the fourth transition state in the aqueous cleavage of the Zr-O bond of ZrF3-OSi(OH)3 (a cluster model of a silicate of Zr) by HF2⁻, 3 further explicit waters, etchant at 1 mol/L, a path on which the metal first binds the new group; at this point: Zr-O breaks / B3LYP-D4/C-PCM / Zr-O distance (bond to the leaving group): 2.769 Å / magnitude of the imaginary frequency: 69 cm-1
first transition state (TS1) along the pathway by which H<sub>3</sub>PO<sub>4</sub> breaks the Zr–O bond of Zr(OH)<sub>3</sub>-OZr(OH)<sub>3</sub> (a cluster representing ZrO<sub>2</sub>) in water, 2 further explicit waters, etchant at 1 mol/L, a path on which the metal first binds the new group; at this point: Zr-O forms / B3LYP-D4/C-PCM / Zr-O distance (bond to the leaving group): 1.951 Å / magnitude of the imaginary frequency: 90 cm-1 / Zr-O distance (forming bond): 3.276 Å / angle between the forming bond and the bond to the leaving group: 79 degrees
third intermediate, H<sub>3</sub>PO<sub>4</sub>(aq) cleavage of Zr-O in Zr(OH)<sub>3</sub>-OZr(OH)<sub>3</sub> (cluster model of ZrO<sub>2</sub>), 2 further explicit waters, etchant at 1 mol/L, a path on which the metal first binds the new group; at this point: with the bond whole and a new group other than water on the metal / B3LYP-D4/C-PCM / Zr-O distance (bond to the leaving group): 2.171 Å